| crystal | symmetry | system | functional | remark | result |
|---|---|---|---|---|---|
| Co4PtNi | P6/mmm, no. 191 | (11-20)-oriented surface, slab thickness = 8.0 Å | r2SCAN meta-GGA | - | average nearest-neighbor distance ⟨dNN⟩ 2.373 Å; vertical distance between the film's topmost and bottommost nuclei 6.048 Å; minimum interatomic distance 2.314 Å |
| WIr2Ga | P4/mmm, no. 123 | (110)-oriented surface, slab thickness = 8.0 Å | r2SCAN meta-GGA | - | average nearest-neighbor distance ⟨dNN⟩ 2.571 Å; vertical distance between the film's topmost and bottommost nuclei 6.857 Å; minimum interatomic distance 2.491 Å |
| TiMnSe4 | C2/m | sheet, 2 layers | r2SCAN+rVV10 | - | average nearest-neighbor distance ⟨dNN⟩ 2.504 Å; z_max − z_min of the atomic positions 9.119 Å; average layer spacing d_avg 6.095 Å |
| Mn5Co | Cmmm, no. 65 | (100)-oriented surface, slab thickness = 3.5 Å | GGA-PBEsol | - | average nearest-neighbor distance ⟨dNN⟩ 2.360 Å; vertical distance between the film's topmost and bottommost nuclei 3.768 Å; minimum interatomic distance 2.332 Å |
| Cs2Ga2As2O | - | (110)-oriented slab, slab thickness of about 8 Å, indexed in the ordered cell, Cs atoms nearest the surface replaced with K | GGA-PBEsol | - | average nearest-neighbor distance ⟨dNN⟩ 2.330 Å; z_max − z_min of the atomic positions 6.710 Å; distance from a substituent to the closest unsubstituted atom of the slab 2.654 Å |
| Mn3IrSi | P213, no. 198 | (001)-oriented surface, slab thickness = 12.5 Å | GGA-PBEsol | doubtful | average nearest-neighbor distance ⟨dNN⟩ 2.396 Å; vertical distance between the film's topmost and bottommost nuclei 11.66 Å; minimum interatomic distance 2.291 Å |
| Y3PS2 | P-3m1 | (11-20) surface, 3.9 Å film | r2SCAN meta-GGA | - | average nearest-neighbor distance ⟨dNN⟩ 2.614 Å; vertical distance between the film's topmost and bottommost nuclei 2.232 Å; minimum interatomic distance 2.594 Å |
| Mg4CuGa | C2/c, no. 15 | (001)-oriented surface, slab thickness = 9.5 Å | r2SCAN meta-GGA | - | average nearest-neighbor distance ⟨dNN⟩ 2.635 Å; vertical distance between the film's topmost and bottommost nuclei 8.645 Å; minimum interatomic distance 2.451 Å |
| AgNCO | P21/m, no. 11 | 2D form, 3 layers thick | r2SCAN+D3(BJ) | - | average nearest-neighbor distance ⟨dNN⟩ 1.415 Å; z_max − z_min of the atomic positions 18.08 Å; average layer spacing d_avg 5.606 Å |
| TiPt7 | I4/mmm, no. 139 | (100)-oriented surface, slab thickness = 9.7 Å | r2SCAN meta-GGA | - | average nearest-neighbor distance ⟨dNN⟩ 2.689 Å; vertical distance between the film's topmost and bottommost nuclei 7.776 Å; minimum interatomic distance 2.611 Å |
| Cu3Au-type TiPt3 | - | (311)-oriented surface, slab thickness = 7.1 Å | r2SCAN meta-GGA | - | average nearest-neighbor distance ⟨dNN⟩ 2.569 Å; vertical distance between the film's topmost and bottommost nuclei 5.720 Å; minimum interatomic distance 2.419 Å |
| CaSn2 | - | (10-10) film, about 12 Å thick, with Ga for the outermost Sn | GGA-PBEsol | - | average nearest-neighbor distance ⟨dNN⟩ 2.873 Å; z_max − z_min of the atomic positions 10.98 Å; distance from a substituent to the closest unsubstituted atom of the slab 2.662 Å |
| CuNbO3 | P-1, no. 2 | (010)-oriented surface, slab thickness = 9.0 Å | r2SCAN meta-GGA | - | average nearest-neighbor distance ⟨dNN⟩ 1.864 Å; vertical distance between the film's topmost and bottommost nuclei 8.340 Å; minimum interatomic distance 1.796 Å |
| Hf4IrAs | P4/mcc, no. 124 | (101)-oriented surface, slab thickness = 8.4 Å | r2SCAN meta-GGA | - | average nearest-neighbor distance ⟨dNN⟩ 2.670 Å; vertical distance between the film's topmost and bottommost nuclei 6.941 Å; minimum interatomic distance 2.566 Å |
| ScTlGeBr6 | P312, no. 149 | (11-20)-oriented surface, slab thickness = 14.0 Å | HSE06 hybrid DFT | - | average nearest-neighbor distance ⟨dNN⟩ 2.658 Å; vertical distance between the film's topmost and bottommost nuclei 13.52 Å; minimum interatomic distance 2.477 Å |
| Ti2Ni2GeSi | Pmc21 | (010) surface, 7.0 Å film | r2SCAN meta-GGA | - | average nearest-neighbor distance ⟨dNN⟩ 2.391 Å; vertical distance between the film's topmost and bottommost nuclei 5.654 Å; minimum interatomic distance 2.257 Å |